Computed values

* W2TiTa (#123), periodic 1/1 multilayer: LDA density of states within about 0.4 eV of the Fermi level 1.097 states/eV per atom
* AuAgCuPt2Ba (#66), periodic 1/1 multilayer: r²SCAN+rVV10 density of states within about 0.4 eV of the Fermi level 0.353 states/eV per atom
* Al3CuPtRu (#65), periodic 1/1 multilayer: LAK density of states within about 0.4 eV of the Fermi level 0.341 states/eV per atom
* WMoGe4 (#67), periodic 2/2 multilayer: MS2 density of states within about 0.4 eV of the Fermi level 0.241 states/eV per atom
* Au2In3 (P-3m1): PBEsol density of states within about 0.4 eV of the Fermi level 0.351 states/eV per atom
* CuTlO2 (#194): LAK density of states within about 0.4 eV of the Fermi level 0.511 states/eV per atom
* Cr2As (#225): r2SCAN (remark: not the ground state) density of states within about 0.4 eV of the Fermi level 0.748 states/eV per atom, spin polarisation near the Fermi level -14.74 %, largest spin moment on one atom 3.305 μB [observed: Cr2As (Cu2Sb type, P4/nmm): ordered moment = 1.34 μB (for Cr, site M(II))]
* Ga2Ti4GeC (#164), periodic 1/1 multilayer: MVS density of states within about 0.4 eV of the Fermi level 0.601 states/eV per atom
* CoMoWTi (#44): PBEsol density of states within about 0.4 eV of the Fermi level 1.040 states/eV per atom, spin polarisation near the Fermi level 4.69 %, largest spin moment on one atom 0.870 μB
* RhIrSrB2 (#22), periodic 1/1 multilayer: OFR2 density of states within about 0.4 eV of the Fermi level 0.214 states/eV per atom
* CdMgSe2 (#123): PBEsol density of states within about 0.4 eV of the Fermi level 0.188 states/eV per atom
* Ti2LiNaS4 (#11), periodic 2/2 multilayer: BLYP density of states within about 0.4 eV of the Fermi level 0.524 states/eV per atom
* Au8PtBa3 (#166): PBEsol density of states within about 0.4 eV of the Fermi level 0.457 states/eV per atom
* NbTaTi2 (#25), periodic 1/1 multilayer: r²SCAN+SOC density of states within about 0.4 eV of the Fermi level 1.361 states/eV per atom
* In6AuAgLa2 (#99), periodic 1/1 multilayer: PBEsol (remark: doubtful: differences from other cells or methods may come from unequal k-meshes, smearings or other settings) density of states within about 0.4 eV of the Fermi level 0.350 states/eV per atom
* WMoN2 (#187), periodic 1/1 multilayer: LDA density of states within about 0.4 eV of the Fermi level 0.520 states/eV per atom
* WZnN2 (#186): r2SCAN density of states within about 0.4 eV of the Fermi level 0.040 states/eV per atom
* HfMn2P2 (I4/mmm): LDA (VWN) density of states within about 0.4 eV of the Fermi level 0.728 states/eV per atom
* GaAlPt2Mg2 (#164), periodic 2/2 multilayer: LDA density of states within about 0.4 eV of the Fermi level 0.315 states/eV per atom
* NbHfS2Te2 (#156): LAK density of states within about 0.4 eV of the Fermi level 0.451 states/eV per atom
* Ni6SiGe (#225), periodic 1/1 multilayer: LDA density of states within about 0.4 eV of the Fermi level 0.654 states/eV per atom
* Ga3Al3Rh4Ir2 (#47), periodic 1/1 multilayer: PBEsol density of states within about 0.4 eV of the Fermi level 0.368 states/eV per atom, shear modulus (Hill average) 88.10 GPa, Young's modulus (Hill average) 233.8 GPa, Poisson's ratio (Hill average) 0.327, longitudinal speed of sound in a polycrystal 5.514 km/s, transverse speed of sound in a polycrystal 2.797 km/s
* Cr2V5Nb5 (#51), periodic 2/2 multilayer: optPBE-vdW density of states within about 0.4 eV of the Fermi level 1.230 states/eV per atom
* CaAg2 (P6/mmm): r2SCAN density of states within about 0.4 eV of the Fermi level 0.382 states/eV per atom
* CoScBC (#25), periodic 1/1 multilayer: r2SCAN density of states within about 0.4 eV of the Fermi level 0.501 states/eV per atom, shear modulus (Hill average) 65.41 GPa, Young's modulus (Hill average) 172.8 GPa, Poisson's ratio (Hill average) 0.321, longitudinal speed of sound in a polycrystal 7.230 km/s, transverse speed of sound in a polycrystal 3.713 km/s
* MnFe (Cmcm): PBEsol density of states within about 0.4 eV of the Fermi level 1.348 states/eV per atom
* titanium monoboride (TiB) (#62): LDA density of states within about 0.4 eV of the Fermi level 0.567 states/eV per atom
* CrTiLiNaSe4 (#10), periodic 1/1 multilayer: MN15-L (remark: doubtful) density of states within about 0.4 eV of the Fermi level 0.389 states/eV per atom, spin polarisation near the Fermi level -36.18 %, largest spin moment on one atom 3.484 μB
* KRbFe4Se4 (#129), periodic 2/2 multilayer: SOGGA density of states within about 0.4 eV of the Fermi level 0.639 states/eV per atom, spin polarisation near the Fermi level 15.92 %, largest spin moment on one atom 2.737 μB
* LuSe2 (P4/nmm): HSE06 density of states within about 0.4 eV of the Fermi level 0.115 states/eV per atom
* NbRuSrBaO6 (#166), periodic 2/2 multilayer: PBEsol density of states within about 0.4 eV of the Fermi level 0.331 states/eV per atom, spin polarisation near the Fermi level -38.78 %, largest spin moment on one atom 0.791 μB
* Al2SbAs (#187), periodic 1/1 multilayer: sX-LDA density of states within about 0.4 eV of the Fermi level 0.308 states/eV per atom